Simulation summary

| Compound | Space group | System | Method | Isotropic ¹⁷O hyperfine coupling a [MHz] | Axial ¹⁷O hyperfine coupling b (A∥ = a + 2b) [MHz] | Quadrupole coupling eQVzz/h of ¹⁷O [MHz] | Net spin on the atom (in its Voronoi cell) [electrons] |
|---|---|---|---|---|---|---|---|
| α-alumina | R$\bar{3}$c | C-Ga pair (C$_\text{Al}$–Ga$_\text{Al}$), charge +3, spin 1, about C1 symmetry, nucleus: O with 3 Al at 1.84 to 2.03 Å, 2.81 Å from the atom with the most spin | PBEsol on HSE06 geometries | -12.1 | -41.8 | -7.53 | 0.544 |